First-principles data

optB88-vdW predicts that a cubic C1 In2 Y6(111) slab (Fm-3m, cubic) (d_slab = 22.4 Å) has a WF of 3.8 eV.
BEEF-vdW predicts that a tetragonal C1 Mg2 Ni4(001) slab (I41/amd, tetragonal) (d_slab = 5.6 Å) has a WF of 4.2 eV.
GGA-PBEsol predicts that a (001) film of HfTi2VO8 (about 10 Å thick (on the ordered crystal's own axes)) has a WF of 5.4 eV.
HSE gives a monoclinic Co1 Ni2 Se4(001) slab (C2/m, monoclinic) (d_slab = 15.9 Å) a WF of 5.3 eV.
r²SCAN predicts that a tetragonal Ti8 Zn1(001) slab (I4/mmm, tetragonal) (d_slab = 7.8 Å) has a WF of 3.7 eV.
r²SCAN gives a (100) film of SrPdAl3 (about 13 Å thick, with Ga for the outermost Al) a WF of 3.8 eV.
HSE gives a thin (110)-oriented layer of Nb1 Pd3 Zr4 (about 7 Å thick, with nickel in place of the outermost palladium) a WF of 3.9 eV.
r²SCAN predicts that the (10-11) surface of TiAg2 (P6/mmm) (4.5 Å film) has a WF of 4.2 eV.